Simulation summary

the gas-phase reaction Hf(CH3O)3Cp + SiH(NH2)3 → HfH(CH3O)3 + Si(NH2)3(cyclo[CHCHCHCHCH]), second reactant: a molecular model of a hydride on nitride; surface modeled: silicon nitride by transition-state theory with Eckart tunneling on PW6B95-D3(BJ)//ωB97X-D3(BJ) (remark: not checked against measurements; another of the model's groups binds in the highest saddle, which may lie too low) => log10(k∞/cm³ molecule⁻¹ s⁻¹) at 100 °C -30.6, log10(k∞/cm³ molecule⁻¹ s⁻¹) at 200 °C -27.6, log10(k∞/cm³ molecule⁻¹ s⁻¹) at 300 °C -25.7, log10(k∞/cm³ molecule⁻¹ s⁻¹) at 400 °C -24.3